First-principles data

Formula, Space group, System, Functional, Remark, E_form [eV atom⁻¹], experiment
Ag4TeSe5, I4/m, -, optB88-vdW, doubtful: it includes the strain energy of another functional's geometry, 0.0, -
tetragonal Zr₄AlAs, P4/mcc, -, PET-OMAD-S (machine-learned potential), -, -0.7, -
orthorhombic MgCdO₂, Pmmn, -, MS0, doubtful: it includes the strain energy of another functional's geometry, -1.9, -
monoclinic Hf₃ZrTa₄Nb₄, Cm, -, PET-OMat-S (machine-learned potential), -, 0.1, -
hexagonal PbZnSe₂, P6₃mc, "two-dimensional (2D) nanosheet, layer count 1", r²SCAN+rVV10, -, -0.4, -
hexagonal HfCoAl, P6̄2m, -, SCAN+rVV10, doubtful: it includes the strain energy of another functional's geometry, -0.6, -
tetragonal CdZnGe₂As₄, I4̄, -, GGA-PBEsol, -, -0.1, -
WIrRh, P21/m, -, r²SCAN, -, -0.3, -
orthorhombic AuSnSb, Pbca, -, rMS-RPBEl, doubtful: it includes the strain energy of another functional's geometry, -0.2, -
monoclinic Rh₅Cu, C2/m, -, BLYP, doubtful: it includes the strain energy of another functional's geometry, 0.1, -
tetragonal BaPdSi₃, I4mm, -, MS-PBEl, doubtful: it includes the strain energy of another functional's geometry, -0.4, -
SC16 GaAs, -, -, WC, doubtful: it includes the strain energy of another functional's geometry, -0.2, GaAs (F-43m): formation enthalpy -17 kcal/mol (298 K)
monoclinic LaTaO₄, P2/c, -, r²SCAN, -, -3.6, -
cubic NiCuTe, F4̄3m, -, GGA-PBEsol, -, -0.1, -
GaAl3As2Sb2, Cm, -, WC, doubtful: it includes the strain energy of another functional's geometry, -0.3, -
Cd2Hg2SeTe3, P-4m2, -, vdW-DF2, -, -0.2, -
monoclinic MgGaAlSe₂S₂, C2, -, HSE, -, -1.1, -
monoclinic InGaB₄As₆, Cm, -, SCAN, doubtful: it includes the strain energy of another functional's geometry, 0.0, -
monoclinic Mo₂ReS₅Te, Cm, -, vdW-DF-C09, doubtful: it includes the strain energy of another functional's geometry, -0.8, -
tetragonal Pt₄Ni, I4/m, -, DFT-LDA, doubtful: it includes the strain energy of another functional's geometry, 0.0, -
hexagonal LaCuGa, P6̄2m, -, r²SCAN, -, -0.5, -
monoclinic RuNiGeSi, P2₁, -, r²SCAN, -, -0.4, -
orthorhombic Ca₃MgS₂O₂, Cmmm, -, vdW-DF-cx, -, -2.4, -
monoclinic Sn₅Se₇, C2/m, -, PET-OMat-S (machine-learned potential), -, -0.4, -